Compound  Space group  System  Theory  Remark  Defect formation energy E^f for a mid-gap Fermi level [eV]
Ba2Ga2MgP4  C2/m  Al at the Mg position, under the most favorable growth conditions for the defect  r2SCAN with HSE06 band edges  -  0.45
Cd3SeTe2  Cc  F at the Te position, at (0.38, 0.25, 0.64) on Wyckoff site 4a, growth optimized to form this defect  r2SCAN+rVV10 with HSE06 band edges  -  1.12
BaO8P2Pd  C2/m  Cr at the Pd position, chemical potential limit: equilibrium with host decomposition phases  r2SCAN with HSE06 band edges  further charges may be stable  -0.05
AgCuZnSnTe4  I-4  Cu vacancy, in the growth that favours it most  r2SCAN+rVV10 with HSE06 band edges  -  0.28
HfZrO4  P21  Na on Zr's site, in the growth that favours it most  r2SCAN with HSE06 band edges  -  0.05
BCuSe2  Pna21  Se-on-B antisite, under the most favorable growth conditions for the defect  r2SCAN with HSE06 band edges  -  2.06
alpha-SnSe  Pnma  As on Se's site, in the growth that favours it most  r2SCAN+rVV10 with HSE06 band edges  further charges may be stable  0.35
AgAl2CuS4  I-42m  N at the S position, under the most favorable growth conditions for the defect  r2SCAN with HSE06 band edges  further charges may be stable  1.69
CCsLiN2  P2/c  interstitial H atom, under the most favorable growth conditions for the defect  r2SCAN with HSE06 band edges  -  1.74
ZrCuSiAs-type AsLaOZn  -  O monovacancy, under the most favorable growth conditions for the defect  r2SCAN with HSE06 band edges  further charges may be stable  1.11
O9P2Sr2Ti  Cc  O monovacancy, at (0.0, 0.21, 0.0) on Wyckoff site 4a, growth optimized to form this defect  r2SCAN with HSE06 band edges  further charges may be stable  -1.53
Sc4SeS5  C2/m  F on S's site, site 4i at 0.34 0 0.67, in the growth that favours it most  r2SCAN with HSE06 band edges  Its formation energy is below zero at every Fermi level, so either the crystal takes up this defect in bulk, or a competing phase that would limit it isn't listed  -0.84
Zn2OS  I-42d  N on O's site, in the growth that favours it most  r2SCAN with HSE06 band edges  -  1.90
MgZn3S4  I-42m  V on Mg's site, in the growth that favours it most  r2SCAN with HSE06 band edges  -  0.89
magnesium fluoride (MgF2)  Pbcn  interstitial H atom, under the most favorable growth conditions for the defect  r2SCAN with HSE06 band edges  -  1.49
Ca2S5Sb2  P21/c  N at the S position, Wyckoff position 4e (0.5, 0.01, 0.65), at the chemical potential limit most favorable to the defect  r2SCAN+rVV10 with HSE06 band edges  -  2.38
As6Ca5Ga2  Pbam  S at the As position, Wyckoff position 4h (0.16, 0.1, 0.5), at the chemical potential limit most favourable to the defect  r2SCAN with HSE06 band edges  further charges may be stable  1.11
magnesium indium sulfide (MgIn2S4)  Fd-3m  In self-interstitial, under the most favorable growth conditions for the defect  r2SCAN with HSE06 band edges  further charges may be stable  1.14
strontium indium sulfide (SrIn2S4)  Fddd  In-on-Sr antisite, Wyckoff position 16f (0.12, 0.37, 0.12), at the chemical potential limit most favorable to the defect  r2SCAN+rVV10 with HSE06 band edges  -  1.34
InNa3Se6Tm2  C2/m  Sn at the In position, under the most favorable growth conditions for the defect  r2SCAN+rVV10 with HSE06 band edges  -  0.11
chalcopyrite zinc germanium arsenide  -  Ge monovacancy, under the most favorable growth conditions for the defect  r2SCAN with HSE06 band edges  -  1.71
Al3As5Ba3  R-3c  As-on-Al antisite, Wyckoff position 36f (0.03, 0.48, 0.05), at the chemical potential limit most favorable to the defect  r2SCAN+rVV10 with HSE06 band edges  -  0.98
AgBiCa  P63mc  Pm at the Ca position, under the most favorable growth conditions for the defect  r2SCAN+rVV10 with HSE06 band edges  -  0.84
F6SnZr  P2/c  Al at the Zr position, under the most favorable growth conditions for the defect  r2SCAN+rVV10 with HSE06 band edges  further charges may be stable  1.61